Computed values

crystal; space group; theory; result
NbMnGe; P-62m; r²SCAN, from the Fermi surface; mean plasma energy ħω_p 2.30 eV
Ca₂TiO₄; Pnma; r²SCAN, of the electrons alone, at long wavelengths; "refractive index (RI) 1.806; birefringence Δn 0.078"
Li2Pd; I4/mmm; r²SCAN; "density 4.74 g cm⁻³; ΔE vs. competing phases 25 meV per atom; cohesive energy per atom 2.74 eV/atom; DOS(EF) 0.25 per eV per atom"
RbLuF₄; Pnma; r²SCAN; total magnetic moment per atom 0.00 Bohr magnetons per atom
PdAu₂; I4₁/amd; r²SCAN; ΔEf -0.10 eV/atom
Be₄IBrF₆; Cm; r²SCAN; average volume per atom 17.3 Å3/atom
Pb₃I₂Br₄; P-3m1; HSE; calculated lowest direct bandgap 3.12 eV
sodium ditungstate (Na₂W₂O₇); Cmce; r²SCAN+rVV10; "density 5.65 g cm⁻³; ΔE vs. competing phases 7 meV per atom; cohesive energy per atom 5.89 eV/atom"